BaIr2Ga2 in I4/mmm by r2SCAN meta-GGA → total magnetic moment per atom 0.00 μB per atom
fluorite-type ScH2 in Fm-3m by r²SCAN+rVV10 → total magnetic moment per atom 0.00 μB per atom
Ca2ZnSi2O7 in P-421m by r²SCAN+rVV10 → total magnetic moment per atom 0.00 μB per atom
Na2HfCl6 in C2/m by r²SCAN+rVV10 → total magnetic moment per atom 0.00 μB per atom
Ti2MoBi in I4/mmm by r2SCAN meta-GGA → total magnetic moment per atom 0.00 μB per atom
LiBe4AlN4 in C2/m by r2SCAN meta-GGA → total magnetic moment per atom 0.00 μB per atom
Ba2Ir in I4/mcm by DFT (PBE) → total magnetic moment per atom 0.00 μB per atom
pyrochlore La2Ti2O7 by r2SCAN meta-GGA → total magnetic moment per atom 0.00 μB per atom
Sr3InP3 in Pnma by r²SCAN+rVV10 → total magnetic moment per atom 0.00 μB per atom
ZnCN2 in I-42d by r²SCAN+rVV10 → total magnetic moment per atom 0.00 μB per atom
V3AsN in Cmcm by DFT (PBEsol) → total magnetic moment per atom 0.00 μB per atom
ZrGeTe in P4/nmm by r²SCAN+rVV10 → total magnetic moment per atom 0.00 μB per atom
BaAgP in P63/mmc by r2SCAN meta-GGA → total magnetic moment per atom 0.00 μB per atom
ScIn(PO4)2 in I-4m2 by r2SCAN meta-GGA → total magnetic moment per atom 0.00 μB per atom
RhPbP in P4/nmm by r2SCAN meta-GGA → total magnetic moment per atom 0.00 μB per atom
HgF2 in P-3m1 by rev-vdW-DF2 → total magnetic moment per atom 0.00 μB per atom
Cu2Sn in P63/mmc by r²SCAN+rVV10 → total magnetic moment per atom 0.00 μB per atom
CaTaAs2F13 in P1 by r2SCAN meta-GGA → total magnetic moment per atom 0.00 μB per atom
La2CuGaSi in Cmcm by DFT (PBEsol) → total magnetic moment per atom 0.00 μB per atom
SrNdNi2 in R3m by r2SCAN meta-GGA (remark: 4f moments left out; the magnetic order is undecided) → total magnetic moment per atom 0.01 μB per atom
RbTh3As4 in R-3m by DFT (PBE) → total magnetic moment per atom 0.00 μB per atom
Ca2Ir2I in P-6m2 by r2SCAN meta-GGA (remark: the magnetic order is undecided) → total magnetic moment per atom 0.22 μB per atom
defect chalcopyrite HgGa2S4 in I-4 by r²SCAN+rVV10 → total magnetic moment per atom 0.00 μB per atom
SrAu2O2 in I41/amd by r2SCAN meta-GGA → total magnetic moment per atom 0.00 μB per atom
NaVN2 in P41212 by r2SCAN meta-GGA → total magnetic moment per atom 0.00 μB per atom
BaSm2PtO5 in P4/mbm by r2SCAN meta-GGA (remark: 4f moments left out) → total magnetic moment per atom 0.00 μB per atom
LiNdSe2 in I41/amd by r²SCAN+rVV10 (remark: 4f moments left out) → total magnetic moment per atom 0.00 μB per atom
Co2Ni3Al4 in C2/m by r2SCAN meta-GGA → total magnetic moment per atom 0.38 μB per atom
BaMgPF in P4/nmm by r2SCAN meta-GGA → total magnetic moment per atom 0.00 μB per atom
K2CdI2F2 in I4/mmm by rev-vdW-DF2 → total magnetic moment per atom 0.00 μB per atom
tetragonal SnP by r2SCAN meta-GGA → total magnetic moment per atom 0.00 μB per atom
B2 HfRh by r²SCAN+rVV10 → total magnetic moment per atom 0.00 μB per atom